DFT results

formula	symmetry	case	functional	remark	result
amorphous InGaO_x (In/Ga = 3/1)	-	O atom (neighbours In at 2.04 Å (which has 4 O), In at 2.06 Å (5 O), In at 2.09 Å (5 O); 2.54 Å from the defect) at an O vacancy (charge 0; the missing O was bonded to 2 In and 1 Ga; nearest metals Ga at 1.6 Å, In at 2.2 Å, In at 2.6 Å, Ga at 3.0 Å and In at 3.6 Å), 1 eV broadening, energy scale calibrated to ZnO's measured peak	LAK with a full core hole on r²SCAN geometries	not checked against measurements; a learned potential made the glass	O K-edge absorption cross section at the 1st of 2 peaks 1.07 Mb; σ_peak (O K-edge, 2nd of 2 peaks) 0.62 Mb
H atom transfer from adsorbed SiH2 to the Si-terminated Mo3Si(110) surface, leaving SiH*	-	-	r²SCAN+rVV10//rev-vdW-DF2	not checked against measurements	energy change of the surface reaction, each species adsorbed on its own 0.19 eV
bilayer of α-In2Se3 (fourfold side down) on α-In2Se3 (fourfold side up) midway between AcBbA BcCaB and AcBbA CaAbC stacking	-	at -4% biaxial strain, sites lettered from the bottom, anions in capitals	optB86b-vdW	not checked against measurements; a layer's own planes slip at some shifts, so it may keep its form only by symmetry; sensitive to the choice of valence shells	energy referenced to the AcBbA BcCaB stacking sequence 16.12 meV per unit cell; van der Waals gap (distance between facing atomic planes) 3.207 Å
monoclinic Pd13Ga5	C2/m	r2SCAN structure, axes b < c < a	LAK + Boltzmann transport with a constant mean free path	the same calculation in r2SCAN missed its lab check	orientation-averaged normal Hall coefficient at 295 K (low field, negative for n-type conduction) -1.53 ×10⁻¹⁰ m³/C
H-terminated GaP(001)-(2×2)	-	reaction InCH3(g) + H* → InH(CH3)* (insertion in a surface bond) at a surface P atom, one H on each dimer, 1.18 nm² cell	transition-state theory on rev-vdW-DF2//r²SCAN+rVV10	not checked against measurements	log10(rate/s⁻¹) per free site from the gas at 1 Torr, 400 °C 2.5; log10(rate/s⁻¹) per free site from the gas at 1 Torr, 550 °C 2.6; log10(rate/s⁻¹) per free site from the gas at 1 Torr, 700 °C 2.7; log10(k/s⁻¹) from the adsorbed state at 400 °C 9.5; log10(k/s⁻¹) from the adsorbed state at 550 °C 10.2; log10(k/s⁻¹) from the adsorbed state at 700 °C 10.6
Σ3 [1-10]((22-1)/(001)) asymmetric tilt GB of fcc Cu	-	-	RPBE	not checked against measurements	work of separation of the interface 2.02 J/m²
3-layer stack of WSi2N4 in AbBcBbA CaAbAaC AbBcBbA stacking	-	sites lettered from the bottom, anions in capitals	r²SCAN+rVV10	-	unit-cell parameter frozen at the single-layer value 2.895 Å
Al(CH3)3I adsorbed on Al-terminated Al3Ta(110)	-	-	rev-vdW-DF2	-	adsorbate net charge from Bader charge analysis -0.80 e; work function shift on adsorption at 1 adsorbate per 1.4 nm² 0.57 eV; highest adsorbate normal-mode frequency (harmonic approximation) 3026 cm^-1
monoclinic InGaZnO4	P2/m	complex formed by magnesium at the zinc position and an oxygen vacancy defect, with its cations ordered, on the O site with 3 In + 1 Zn neighbours at a mean 2.12 Å, net spin 0 μB at charge +2 and 1 μB at charge +1	DD-r²SCAN	one charge is never the lowest (negative U); the pair isn't bound at some charges; such values missed their lab check	vertical optical transition energy for electron ionization at q = +1 1.99 eV; vertical luminescence energy for valence-band hole capture, initial defect charge +1 2.09 eV
the reaction Ru(EtCp)2(g) + 5 CH3CH2OH(g) → Ru(s) + 5 CH3CHO(g) + 7 C2H4(g)	-	-	r²SCAN+rVV10//rev-vdW-DF2	this method missed its lab check, putting depositions too far uphill	electronic reaction energy ΔEr 7.61 eV; reaction free energy ΔG(T = 200 °C, pi = 1 bar for each gas) 1.74 eV; reaction free energy ΔG(T = 300 °C, pi = 1 bar for each gas) 0.70 eV; reaction free energy ΔG(T = 400 °C, pi = 1 bar for each gas) -0.34 eV
amorphous-phase Si2N2O	-	reaction Si-N + HBr → Si-Br + H-N of one molecule with one Si-N bond, at one 1.87 Å bond picked for a low product, with the attacked Si bonded to 1 O and 3 N, and the leaving N to 3 Si at angles of 89° and 153° to the bond	PBE0-D3(BJ) on r²SCAN+rVV10 geometries	the same calculation in r2SCAN+rVV10 missed its lab check on reaction energies; a learned potential made the glass	ΔE_rxn (vs. free molecule + empty glass, negative = favourable) -1.22 eV
Al(Me-amd)Cl2* on mixed Al/Ir-terminated IrAl(110)	-	Me-amd: N,N'-dimethylacetamidinate	RPBE//rev-vdW-DF2	the same calculation in rev-vdW-DF2 missed its lab check	ΔE_ads (negative for stable adsorption) -0.21 eV; ΔEf (vs. Al(s), CH4(g), NH3(g), HCl(g), H2(g)) 1.79 eV
hexagonal La2Ni2I	P-6m2	r2SCAN structure	LAK + Boltzmann transport with a constant mean free path	not checked against measurements; without dispersion, so weakly bound layers or chains may lie too far apart	transverse orbital magnetoresistance Δρ/ρ at Bλ = 100 T nm (averaged over three axes) 2.3 %; transverse orbital magnetoresistance Δρ/ρ at Bλ = 1000 T nm (averaged over three axes) 57 %; three-axis-averaged longitudinal orbital magnetoresistance at Bλ = 100 T·nm 0.52 %; three-axis-averaged longitudinal orbital magnetoresistance at Bλ = 1000 T·nm 11 %
lone Cu ad-atom on Pt(111)	-	unreacted with the surface	RPBE	the same calculation in r2SCAN+rVV10 missed its lab check	atomic binding energy to the surface, referenced to the atom in vacuum (positive if bound) 2.79 eV
isolated neutral Ca–Pb diatomic system	-	lowest electronic state found, classical scattering by the repulsive part of the potential, by centre-of-mass energy	scalar-relativistic PBE0	not checked against measurements	transport cross-section σtr at E = 100 eV 5.04 Å²; transport cross-section σtr at E = 300 eV 3.03 Å²; transport cross-section σtr at E = 1000 eV 1.61 Å²; transport cross-section σtr at E = 3000 eV 0.840 Å²
ZrNi2Al5	I4/mmm	r2SCAN structure	PBEsol + Boltzmann transport with a constant mean free path	not checked against measurements	transverse orbital magnetoresistance Δρ/ρ at Bλ = 100 T nm (averaged over three axes) 1.5 %; transverse orbital magnetoresistance Δρ/ρ at Bλ = 1000 T nm (averaged over three axes) 42 %; three-axis-averaged longitudinal orbital magnetoresistance at Bλ = 100 T·nm 0.57 %; three-axis-averaged longitudinal orbital magnetoresistance at Bλ = 1000 T·nm 16 %